Calculated properties

## NiSi2 (space group Fm-3m), Ti on Si's site
r2SCAN meta-GGA results
remark: the real crystal may never be dilute in its defects
relaxation volume (192-site supercell): 4.0 Å³
distance from the defect atom to the nearest Ni atom: 2.41 Å
Bader charge of the Ti defect atom: 1.42 e

## an interstitial O2 molecule in amorphous In-Ga-Zn oxide (In:Ga:Zn = 1:1:2), mean over sites beside voids
HSE06 (relaxed in HSE06) results
remark: a learned potential made the glass; not checked against measurements, and a related check on crystals missed
transition level below conduction band (0/-2): 0.59 eV
transition level below conduction band (0/-1): 0.61 eV
transition level below conduction band (-1/-2): 0.56 eV

## HfO2 (space group Pca21), interstitial Si
DD-RSH-CAM results
remark: a lower state may be missing; this method missed its lab check
transition level above valence band (+4/+2): 4.65 eV
transition level below conduction band (+4/+2): 2.45 eV
transition level above valence band (+2/0): 5.30 eV
transition level below conduction band (+2/0): 1.80 eV
transition level above valence band (0/-2): 5.67 eV
transition level below conduction band (0/-2): 1.43 eV

## O2 adsorbed on bare Pd(111), coverage 0.95 per nm², intact
r2SCAN+rVV10 results
deformation energy of the surface: 0.14 eV
deformation energy of the adsorbate: 0.65 eV
interaction energy of the deformed adsorbate and surface: -1.82 eV
nonlocal dispersion term of the adsorption energy: -0.20 eV
zero-point energy change on adsorption: 0.05 eV
highest harmonic wavenumber of the adsorbate: 887 cm-1